CaLa2GeN [No. 123] by DFT (r2SCAN) → quadrupole coupling size (La) 145 MHz, highest NQR line (La) 31.2 MHz, field gradient Vzz (Ge) -2.89 ×10²¹ V/m², field gradient's asymmetry (Ge) 0.00, quadrupole coupling size (Ge) 13.7 MHz, highest NQR line (Ge) 2.28 MHz
Mg3Ag3Zn2Ga [No. 189] by DFT (r2SCAN) → quadrupole coupling size (Ga) 12.4 MHz, highest NQR line (Ga) 6.18 MHz
Ti3NbAl2 [No. 164] by DFT (r2SCAN) → quadrupole coupling size (Al) 2.51 MHz, highest NQR line (Al) 0.752 MHz
C13H17NO4S [No. 4] by r2SCAN+rVV10 → quadrupole coupling size (S) 10.5 MHz, highest NQR line (S) 5.63 MHz
Cs2MgGeO4 [No. 7] by DFT (r2SCAN) → quadrupole coupling size (Ge) 1.51 MHz, highest NQR line (Ge) 0.241 MHz
CsKCdCl4 [No. 11] by r2SCAN+rVV10 → quadrupole coupling size (K) 1.52 MHz, highest NQR line (K) 0.817 MHz, field gradient Vzz (Cd) 3.23 ×10²¹ V/m², field gradient's asymmetry (Cd) 0.62
HfTi2AlN [No. 123] by DFT (r2SCAN) → quadrupole coupling size (Ti) 55.1 MHz, highest NQR line (Ti) 11.7 MHz, field gradient Vzz (Al) 0.86 ×10²¹ V/m², field gradient's asymmetry (Al) 0.04, quadrupole coupling size (Al) 3.05 MHz, highest NQR line (Al) 0.915 MHz
CaLa3GaSi3 [Pmm2] by DFT (r2SCAN) → quadrupole coupling size (Ga) 17.4 MHz, highest NQR line (Ga) 8.68 MHz
Ba2Pt6InGe [No. 12] by DFT (r2SCAN) → quadrupole coupling size (In) 412 MHz, highest NQR line (In) 68.5 MHz, field gradient Vzz (Ge) -9.10 ×10²¹ V/m², field gradient's asymmetry (Ge) 0.40, quadrupole coupling size (Ge) 43.1 MHz, highest NQR line (Ge) 7.09 MHz
La2GaGe [No. 38] by DFT (r2SCAN) → quadrupole coupling size (Ge) 29.6 MHz, highest NQR line (Ge) 4.74 MHz
Bi2ZnCrO6 [No. 8] by r2SCAN+U → quadrupole coupling size (Zn) 10.1 MHz, highest NQR line (Zn) 2.79 MHz, field gradient Vzz (Cr) -7.38 ×10²¹ V/m², field gradient's asymmetry (Cr) 0.48, quadrupole coupling size (Cr) 26.8 MHz, highest NQR line (Cr) 13.9 MHz
SrCu5Ga2 [No. 71] by DFT (r2SCAN) → quadrupole coupling size (Ga) 25.8 MHz, highest NQR line (Ga) 13.3 MHz
K2CoPt2O6 [No. 12] by r2SCAN+U → quadrupole coupling size (Co) 113 MHz, highest NQR line (Co) 24.1 MHz
CrSbS4 [C2/m] by r2SCAN+rVV10 → quadrupole coupling size (Sb) 96.6 MHz, highest NQR line (Sb) 28.7 MHz
CsCeMnO3 [No. 63] by r2SCAN+U → quadrupole coupling size (Mn) 69.4 MHz, highest NQR line (Mn) 19.2 MHz
Bi2CuSbO6 [P21/c] by DFT (r2SCAN) → quadrupole coupling size (Cu) 44.7 MHz, highest NQR line (Cu) 25.6 MHz, field gradient Vzz (Sb) 10.5 ×10²¹ V/m², field gradient's asymmetry (Sb) 0.35, quadrupole coupling size (Sb) 138 MHz, highest NQR line (Sb) 40.6 MHz
Cu2ScInO4 [No. 164] by DFT (r2SCAN) → quadrupole coupling size (Sc) 22.6 MHz, highest NQR line (Sc) 4.84 MHz, field gradient Vzz (In) 6.60 ×10²¹ V/m², field gradient's asymmetry (In) 0.00, quadrupole coupling size (In) 123 MHz, highest NQR line (In) 20.5 MHz
KCuHfS3 [No. 63] by DFT (r2SCAN) → quadrupole coupling size (Cu) 3.08 MHz, highest NQR line (Cu) 1.59 MHz, field gradient Vzz (Hf) 7.19 ×10²¹ V/m², field gradient's asymmetry (Hf) 0.14, quadrupole coupling size (Hf) 586 MHz, highest NQR line (Hf) 125 MHz
Rb2MgZn3F12 [No. 166] by DFT (r2SCAN) → quadrupole coupling size (Mg) 2.92 MHz, highest NQR line (Mg) 0.875 MHz, field gradient Vzz (Zn) -0.75 ×10²¹ V/m², field gradient's asymmetry (Zn) 0.26, quadrupole coupling size (Zn) 2.20 MHz, highest NQR line (Zn) 0.653 MHz
Sr3CaIrO6 [No. 167] by DFT (r2SCAN) → quadrupole coupling size (Ca) 5.69 MHz, highest NQR line (Ca) 1.22 MHz, field gradient Vzz (O) 9.34 ×10²¹ V/m², field gradient's asymmetry (O) 0.10, quadrupole coupling size (O) 5.78 MHz, highest NQR line (O) 1.73 MHz
NaCaRhCl6 [No. 163] by r2SCAN+rVV10 → quadrupole coupling size (Cl) 36.4 MHz, highest NQR line (Cl) 18.6 MHz
BaSrZnO3 [Cmcm] by DFT (r2SCAN) → quadrupole coupling size (Sr) 75.8 MHz, highest NQR line (Sr) 12.6 MHz, field gradient Vzz (Zn) -3.85 ×10²¹ V/m², field gradient's asymmetry (Zn) 0.23, quadrupole coupling size (Zn) 11.4 MHz, highest NQR line (Zn) 3.37 MHz
Ca2Ni2Au [Immm] by DFT (r2SCAN) → quadrupole coupling size (Ni) 8.21 MHz, highest NQR line (Ni) 4.14 MHz
Sc2HfZrAs4 [P2/m] by DFT (r2SCAN) → quadrupole coupling size (Zr) 4.96 MHz, highest NQR line (Zr) 1.48 MHz
CrCo2Rh9 [No. 123] by DFT (r2SCAN) → quadrupole coupling size (Co) 36.3 MHz, highest NQR line (Co) 7.78 MHz
CsCu2F7 [C2/c] by DFT (r2SCAN) → quadrupole coupling size (Cu) 137 MHz, highest NQR line (Cu) 68.6 MHz
CuClF10 [No. 14] by r2SCAN+rVV10 → quadrupole coupling size (Cl) 2.36 MHz, highest NQR line (Cl) 1.20 MHz
ZrTiSbP [No. 186] by DFT (r2SCAN) → quadrupole coupling size (Ti) 7.28 MHz, highest NQR line (Ti) 1.56 MHz, field gradient Vzz (Sb) -6.77 ×10²¹ V/m², field gradient's asymmetry (Sb) 0.00, quadrupole coupling size (Sb) 88.9 MHz, highest NQR line (Sb) 26.7 MHz
TiRhIn [No. 189] by DFT (r2SCAN) → quadrupole coupling size (In) 239 MHz, highest NQR line (In) 39.4 MHz
Ta2NiRu5B2 [No. 127] by DFT (r2SCAN) → quadrupole coupling size (B) 0.250 MHz, highest NQR line (B) 0.138 MHz
Ba2SrSnN [P4/mmm] by r2SCAN+rVV10 → quadrupole coupling size (Sr) 128 MHz, highest NQR line (Sr) 21.2 MHz, field gradient Vzz (Sn) 6.97 ×10²¹ V/m², field gradient's asymmetry (Sn) 0.33, field gradient Vzz (N) 2.74 ×10²¹ V/m², field gradient's asymmetry (N) 0.49
SrPd3AuIn [No. 187] by DFT (r2SCAN) → quadrupole coupling size (Pd) 128 MHz, highest NQR line (Pd) 38.2 MHz, field gradient Vzz (In) -20.5 ×10²¹ V/m², field gradient's asymmetry (In) 0.00, quadrupole coupling size (In) 382 MHz, highest NQR line (In) 63.7 MHz